DFT results

Calculations on α-In2Se3-type monolayer Ga2Se2Te (Se-Ga-Se-Ga-Te, bottom to top) (relaxed from a polar start, fourfold metal below and sixfold above) with PBEsol (remark: not checked against measurements; rough, as the gap is nearly or fully closed) yield a thickness from atomic positions (z_max − z_min) of 6.42 Å, a height of the middle anion above the metals' mean of 0.407 Å, a 2D electric polarization along the upward surface normal of -5.91 pC/m and a ΔV (vacuum above minus vacuum below) of -0.667 V.